Simulation summary

Calculations on YPt3Ga2 (P6/mmm) with r2SCAN meta-GGA yield a ratio of absorption cross-section to particle volume for a small sphere suspended in water at wavelengths of 400 to 700 nm of 22 μm²/μm³ and a ratio of absorption cross-section to particle volume for a small sphere suspended in water at wavelengths of 700 to 1350 nm of 5.0 μm²/μm³.
With r2SCAN + spin-orbit coupling, we obtain for C11H14O4 (P21) a r2SCAN+SOC band gap of 4.49 eV.
With r2SCAN meta-GGA, we obtain for LaPt3Al6 (P2_1/m) a number of electrons in occupied 3p states per Al atom of 2.1 and a DOS-weighted average of E − EF over occupied Al 3p states of -3.62 eV.
Calculations on ZrNiRhPt (Pmmm) with r2SCAN meta-GGA yield a logarithmic volume derivative of the magnetic moment of 1.78 and a hydrostatic bulk modulus of 216 GPa.
With r2SCAN meta-GGA, we obtain for Mg3RhIn2 (Cmmm) a reflectivity for light of wavelength 450 nm of 65 %, a reflectivity for light of wavelength 550 nm of 68 %, a reflectivity for light of wavelength 633 nm of 75 % and a reflectivity for light of wavelength 650 nm of 76 %.
With r2SCAN+rVV10 shifted to the HSE06 gap, we obtain for KGa2Cl7 (Pna2_1) a direct absorption onset at α = 1 μm⁻¹ of 5.84 eV, a calculated excess of the optical onset over the energy gap of 0.03 eV, a direct absorption onset at α = 10 μm⁻¹ of 6.35 eV, a direct contribution to the absorption coefficient at 589 nm of 0.00 per μm and an ideal PCE at 0.5 μm absorber thickness (direct transitions only) of 0.0 %.
Calculations on CePtH5 (Imm2) with r2SCAN meta-GGA yield a number of electrons in occupied 1s states per H atom of 1.1 and a DOS-weighted average of E − E_VBM over occupied H 1s states of -5.63 eV.
Calculations on EuZrSb2 (R-3m) with r2SCAN+rVV10 yield a nearest-neighbour Zr–Sb distance of 2.95 Å and a nearest-neighbour Eu–Sb distance of 3.17 Å.
Calculations on ordered W0.1875Mo0.8125 (Amm2) with r2SCAN meta-GGA yield an imaginary part of the interband dielectric function at 3 eV of 24 and an imaginary part of the interband dielectric function at 5 eV of 25.
Calculations on LuAlO3 (Imma) with r2SCAN meta-GGA yield a mean atoms-in-molecules (AIM) charge on Lu of 2.21 e, a mean atoms-in-molecules (AIM) charge on Al of 2.60 e and a mean atoms-in-molecules (AIM) charge on O of -1.60 e.
Calculations on Au8In2Al (C2/m) with r2SCAN meta-GGA yield a number of electrons in occupied 5d states per Au atom of 9.7, a DOS-weighted average of E − EF over occupied Au 5d states of -4.68 eV, a number of electrons in occupied 5s states per In atom of 1.4, a DOS-weighted average of E − EF over occupied In 5s states of -5.73 eV, a number of electrons in occupied 5p states per In atom of 2.2 and a DOS-weighted average of E − EF over occupied In 5p states of -3.94 eV.
With HSE06 hybrid DFT, we obtain for Sr2CaS3 (Immm) a calculated bandgap energy of 3.41 eV.
Calculations on Ca3AgAu2 (Cmmm) with r2SCAN meta-GGA yield a partial DOS of Ca 3d states at EF per eV and Ca atom of 0.75, a partial DOS of Ag 4d states at EF per eV and Ag atom of 0.032 and a partial DOS of Au 5d states at EF per eV and Au atom of 0.049.
With r2SCAN meta-GGA, we obtain for VMnIr6 (P-6m2) a logarithmic volume derivative of the magnetic moment of 1.31 and a hydrostatic bulk modulus of 314 GPa.
Calculations on Ba2Mg12In5 (R-3m) with r2SCAN meta-GGA yield a width of the hyperbolic region of 0.00 eV and an average interband ε₂ between 800 and 2500 nm of 69.
Calculations on Ti6InSb (Pm-3) with r2SCAN meta-GGA yield an unscreened Drude plasma frequency ħω_p of 2.68 eV, an energy of the lowest plasmon mode of 16.63 eV, a solar absorptance at zero transmittance of 44 %, a luminous transmittance of a 10 nm thick film of 21 % and an average interband ε₂ between 800 and 2500 nm of 36.